Simulation summary

Crystal, System, Method, Remark, Result
"a-InGaZnO4 (low density, 5.24 g/cc)", "O atom (neighbours Ga at 1.84 Å (which has 4 O), Ga at 1.89 Å (4 O), Zn at 2.01 Å (5 O); 2.53 Å from the defect) at an O vacancy with one H 3.9 Å away (charge -1; as H on metal; the missing O was bonded to 2 In and 1 Ga; the metals nearest to the vacant site are In at 1.6 Å, In at 2.0 Å, In at 2.9 Å, In at 3.5 Å and Ga at 3.5 Å)", LAK on r²SCAN geometries, "such values missed their lab check; a learned potential made the glass; metals trap two of the electrons, and in HSE06 such forms are almost never as stable as charge +1", ¹⁷O quadrupole coupling constant (C_Q) 4.42 MHz; asymmetry parameter of the nuclear quadrupole interaction 0.40
amorphous In-Ga mixed oxide with a molar In-to-Ga ratio of 1:2, "O atom (bonded to 2 In and 1 Ga; 3.95 Å from the defect) at interstitial H (charge -1; as a hydroxyl; nearest metals In at 2.5 Å, In at 2.5 Å, In at 2.5 Å, Ga at 2.9 Å and Ga at 3.1 Å)", HSE06 on r²SCAN geometries, "such values missed their lab check; a learned potential made the glass; metals trap two of the electrons, and in HSE06 such forms are almost never as stable as charge +1; includes a lasting rearrangement of the glass", ¹⁷O quadrupole coupling constant (C_Q) 5.93 MHz